First-principles data

According to r2SCAN meta-GGA, Hf2Zr3N4 [P-3m1] has a net magnetic moment μ of 0.0 μB/atom. According to r2SCAN+rVV10, Ca2ScSbN4 [P4122] has a net magnetic moment μ of 0.0 μB/atom. At the r2SCAN+rVV10 level, Ta3Mo18Tc4S47 [P3] (remark: the magnetic order is undecided) shows a net magnetic moment μ of 0.0 μB/atom. At the r2SCAN+rVV10 level, CsCu₁₅Sn₁₆ [P3̄m1, No. 164] shows a net magnetic moment μ of 0.0 μB/atom. At the DFT (PBEsol) level, HfZr₃N₄ [Pm3̄m, No. 221] shows a net magnetic moment μ of 0.0 μB/atom. At the r2SCAN meta-GGA level, La₄PdCu₂Si₃HCl [R3m, No. 160] (remark: the magnetic order is undecided) shows a net magnetic moment μ of 0.1 μB/atom. At the r2SCAN meta-GGA level, Li₄Sr₄Ga₃AlN₈ [P1̄, No. 2] shows a net magnetic moment μ of 0.0 μB/atom. According to r2SCAN meta-GGA, MgAl2SiC3 [Pmmn] has a net magnetic moment μ of 0.0 μB/atom. At the HSE06 hybrid DFT level, orthorhombic indium molybdate shows a net magnetic moment μ of 0.0 μB/atom. At the r2SCAN meta-GGA level, Mg₆PdO₈ [Fm3̄m, No. 225] shows a net magnetic moment μ of 0.0 μB/atom. At the HSE06 hybrid DFT level, KLa₂GaSe₅ [I4/mcm, No. 140] shows a net magnetic moment μ of 0.0 μB/atom. According to r2SCAN+rVV10, K₂BaGa₄Si₈Te₂₄ [P222, No. 16] has a net magnetic moment μ of 0.0 μB/atom. At the r2SCAN+rVV10 level, PbSnTe₂ [R3̄m, No. 166] shows a net magnetic moment μ of 0.0 μB/atom. At the rev-vdW-DF2 level, Sn₂SeI₂ [R3̄m, No. 166] shows a net magnetic moment μ of 0.0 μB/atom. At the r2SCAN+rVV10 level, CsRbKSnBS₅ [P1̄, No. 2] shows a net magnetic moment μ of 0.0 μB/atom. At the r2SCAN meta-GGA level, BeGeSi₅N₈ [Pm, No. 6] shows a net magnetic moment μ of 0.0 μB/atom. At the r2SCAN meta-GGA level, Hf₆Hg₄C₅ [P3̄m1, No. 164] shows a net magnetic moment μ of 0.0 μB/atom. At the r2SCAN meta-GGA level, Ba₃Sr₂(O₂)₄F₂ [C2/m, No. 12] shows a net magnetic moment μ of 0.0 μB/atom. At the HSE06 hybrid DFT level, Sr₁₂Ta₇IO₃₂ [P1, No. 1] shows a net magnetic moment μ of 0.0 μB/atom. According to r2SCAN meta-GGA, Ir₄Zn₂Al₃ [I4/mmm, No. 139] has a net magnetic moment μ of 0.0 μB/atom. According to r2SCAN meta-GGA, Ti₈N₇ [P4₃32, No. 212] has a net magnetic moment μ of 0.0 μB/atom. According to r2SCAN+rVV10, tungsten difluoride dioxide [P1̄, No. 2] has a net magnetic moment μ of 0.0 μB/atom. According to r2SCAN+rVV10, AcO [P3m1, No. 156] (remark: the magnetic order is undecided) has a net magnetic moment μ of 0.0 μB/atom. According to r2SCAN meta-GGA, Pd₃Se₈ [P2₁, No. 4] has a net magnetic moment μ of 0.0 μB/atom.